First-principles data

Calculations on a single molybdenum adatom on Ta(110) whose surface layer is a quarter Pd with r²SCAN+rVV10 (remark: the added element's arrangement is assumed) yield an adatom–Ta bond length (shortest) at the lowest-barrier diffusion transition state of 2.39 Å, a height above the topmost atom of the clean surface at the saddle point of the lowest-barrier hop of 1.85 Å, a Bader charge in the transition state (TS) of the easiest hop of -0.31 e and a magnitude of the adatom's Hirshfeld spin moment at the transition state of the lowest-barrier hop of 1.27 Bohr magnetons.